[PBEsol0] rhombohedral CdZnO₂ in R3m, rhombohedral: calculated band-gap energy = 1.93 eV
[DFT-PBE] ZrSnS4, sheet, +1% biaxial strain in its plane: harmonic mean of the directional hole effective masses = 0.356 mₑ, E_strain = 1.873 meV per atom, average in-plane stress (tensile positive) = 0.762 N/m
[DFT-PBEsol] trigonal Li₂SnN₂ in P-3m1, trigonal, +2.25% shear, axes [0001] and [1-100]: lowest zone-centre optic mode frequency (negative when imaginary) = 247.8 cm^-1
[DFT-PBEsol] tetragonal BaSe₃ in P-42₁m, tetragonal, uniaxial strain ∥ [100]: +3%, transverse dimensions constant (remark: without LO-TO splitting): top zone-centre optical mode = 241 cm^-1
[rVV10] trigonal GeIn₃SbSe₇ in P3m1, trigonal: formation energy = -0.39 eV per atom
[DFT-PBE] NiAs-type PtBi: density of states within about 0.2 eV of the Fermi energy = 0.461 states/eV per atom, average Fermi velocity = 9.019 10⁵ m/s
[DFT-r2SCAN] 4H-GeC, +1% equibiaxial strain in (0001): lattice strain perpendicular to the (0001) planes = -0.206 %
[DFT-HSE06] trigonal KTlCl₂ in P-3m1, trigonal, cell parameters taken from KTlBr₂: calculated band-gap energy = 4.54 eV
[PBE+D3(BJ)] hexagonal AlB₂As₃ in P-6m2, hexagonal, under an applied pressure of 4 GPa: volumetric strain = -6.984 %
[rSCAN] trigonal Sn₄CuAu₃ in P-3m1, trigonal: total DOS at the Fermi energy = 0.324 states/eV per atom
[GFN1-xTB (tight binding)] B2NP in Pmm2: cell volume per atom = 12.4 Å³ per atom
[PET-MAD-S 1.6+D3(BJ) (machine-learned potential)] orthorhombic LiGaAsCl in I2₁2₁2₁, orthorhombic, +2% biaxial strain in (010), no Poisson relaxation: lowest zone-centre optic mode frequency (negative when imaginary) = 64.67 cm^-1
[DFT-PBE] trigonal ZnSnN₂ in P3m1, trigonal: cell volume per atom = 14.1 Å³ per atom
[SevenNet-0 (machine-learned potential)] rhombohedral AgCrSeTe in R3m, rhombohedral: lowest zone-centre optic mode frequency (negative when imaginary) = 34.80 cm^-1
[DFT-PBEsol] orthorhombic CuInSe₂ in Pmn2₁, orthorhombic: relative energy E_rel (reference: I-42d ordering) = 50.76 meV per atom
[DFT (LDA)] tetragonal PrOCl in P4/nmm, tetragonal, +3% biaxial strain in (001), no Poisson relaxation: density of states within about 0.2 eV of the Fermi energy = 3.539 states/eV per atom, spin polarization around the Fermi energy = 100 %, maximum site-projected spin moment = 1.911 μ_B, E_strain = 19.20 meV per atom, average in-plane stress (σxx + σyy)/2 (tensile > 0) = 5.500 GPa
[DFT-PBEsol] tetragonal Ag₂Li₃F₅ in I4/mmm, tetragonal: calculated band-gap energy = 0.00 eV
[DFT-PBEsol] hexagonal CsLuS₂ in P6₃/mmc, hexagonal, +1.5% equibiaxial strain in (0001): lattice strain perpendicular to the (0001) planes = -0.812 %
[PET-MAD-S 1.6+D3(BJ) (machine-learned potential)] Ba3Si4 in P42/mnm, -0.75% biaxial strain in the (110) plane: cell volume per atom = 29.9 Å³ per atom
[DFT-PBE] cubic CdIn₂ in Fm-3m, cubic, cell parameters taken from AuIn₂: density of states within about 0.2 eV of the Fermi energy = 0.366 states/eV per atom, average Fermi velocity = 13.40 10⁵ m/s, directionally averaged bare plasma frequency = 8.225 eV, bulk resistivity × MFP, directional mean = 9.620 10⁻¹⁶ Ω m²
[DFT-PBEsol] Ag3Au2InSn2 in Pm, -1.6% uniaxial strain along [001]: density of states within about 0.2 eV of the Fermi energy = 0.304 states/eV per atom, E_strain = 0.297 meV per atom, axial stress under uniaxial loading (tensile positive) = -0.369 GPa
[DFT-PBEsol] orthorhombic Co₄NiSi₁₀ in Immm, orthorhombic, +0.8% equibiaxial strain in (001): cell volume per atom = 12.7 Å³ per atom
[DFT-PBEsol] monoclinic Hf₃TiN₄ in C2/m, monoclinic, +0.75% equibiaxial strain in (010): density of states within about 0.2 eV of the Fermi energy = 0.372 states/eV per atom
[DFT-PBEsol] trigonal Al₃N₂Sb in P3m1, trigonal (remark: doubtful: the cell is unstable against strain in DFT): single-crystal elastic constant C11 = 232.7 GPa, single-crystal elastic constant C12 = 99.64 GPa, single-crystal elastic constant C13 = 34.61 GPa, single-crystal elastic constant C33 = 97.08 GPa, single-crystal elastic constant C44 = -50.11 GPa